Computed values

- ZrO₂ in the antipolar Pbca structure with a cation-site Ce doping level of 6.25%, εxx = εyy = 0% referred to the polar phase's (111) plane, this phase's own lowest-energy orientation, one SQS realization, Zr₃₀Ce₂O₆₄: r2SCAN+rVV10 (remark: not checked against measurements) calculated bandgap energy (counting any defect levels) 2.5 eV
- polar orthorhombic ZrO₂ (space group Pca2_1) with 6.25% of the cations replaced by Y and 3.12% of the anions replaced by F, cell and ions relaxed to zero stress, single Zr₃₀Y₂O₆₂F₂ SQS cell: DFT (LDA) (remark: not checked against measurements) calculated bandgap energy (counting any defect levels) 3.9 eV
- wurtzite Al₀.₇₅Sc₀.₂₅N doped with 4.17% La on the cation sites, zero pressure, single Al₃₄Sc₁₂La₂N₄₈ SQS realization, uniform (no nucleation or domain walls) switching through the layered hexagonal structure: HSE06 on r2SCAN+rVV10 geometries calculated bandgap energy (at the transition state) 2.9 eV
- tetragonal (P42/nmc) phase of ZrO₂ doped with Sr on 6.25% of cation sites, with 3.12% of the O sites vacant for charge compensation, cell and ions relaxed to zero stress, single Zr₃₀Sr₂O₆₂ SQS cell: DFT (LDA) (remark: not checked against measurements) calculated bandgap energy (counting any defect levels) 4.0 eV
- Si-doped m-HfO₂ (space group P21/c), 3.12 cat.% Si, with uncompensated O vacancies at 3.12% of O sites, cell and ions relaxed to zero stress, single Hf₃₁SiO₆₂ SQS cell: HSE06 on r2SCAN+rVV10 geometries (remark: not checked against measurements) calculated bandgap energy (counting any defect levels) 2.1 eV
- scandium-doped TiO₂ anatase with interstitial hydrogen (2 Sc in place of Ti and 2 H_int in 8 formula units), most stable of the configurations tested, unstressed P1̄ structure: HSE06 on r2SCAN+rVV10 geometries (remark: not checked against measurements) calculated bandgap energy 3.8 eV
- tetragonal (P42/nmc) phase of ZrO₂ doped with Y on 6.25% of cation sites, with 1.56% of the O sites vacant for charge compensation, εxx = εyy = 0% referred to the polar phase's (111) plane, this phase's own lowest-energy orientation, one SQS realization, Zr₃₀Y₂O₆₃: r2SCAN+rVV10 (remark: not checked against measurements) calculated bandgap energy (counting any defect levels) 4.5 eV
- a 5-layer stack of MoS2 in AbA BcB CbC BcB CbC stacking, sites lettered from the bottom, anions in capitals: rev-vdW-DF2 with spin-orbit coupling (remark: not checked against measurements) calculated bandgap energy 0.9 eV
- 6-layer stack of InSe in AbbA BccB AbbA BccB AbbA BccB stacking, stacking notation starts at the bottom, capitals mark anions: HSE06 on r2SCAN+rVV10 geometries (remark: not checked against measurements) calculated bandgap energy 1.4 eV
- tetragonal (P42/nmc) phase of ZrO₂ doped with Ba on 6.25% of cation sites, with 3.12% of the O sites vacant for charge compensation, cell and ions relaxed to zero stress, single Zr₃₀Ba₂O₆₂ SQS cell: hybrid DFT (HSE06) (remark: not checked against measurements; the tetragonal cell is distorted, and is tetragonal only on average) calculated bandgap energy (counting any defect levels) 5.4 eV
- wurtzite AlN doped with 33.3% Y on the cation sites, zero stress, one Al₃₂Y₁₆N₄₈ SQS supercell, best unconstrained minimum-energy path found for switching 48 f.u.: HSE06 on r2SCAN+rVV10 geometries calculated bandgap energy (at the transition state) 3.8 eV
- Al₀.₇₅Sc₀.₂₅N, layered hexagonal, buckling suppressed by constraint, B dopant on 8.33% of cation sites, in-plane cell vectors of the wurtzite phase's (0001) plane scaled by -1% biaxial strain, one special quasi-random Al₃₂Sc₁₂B₄N₄₈ cell: HSE06 on r2SCAN+rVV10 geometries (remark: this method missed its lab check) calculated bandgap energy (counting any defect levels) 3.1 eV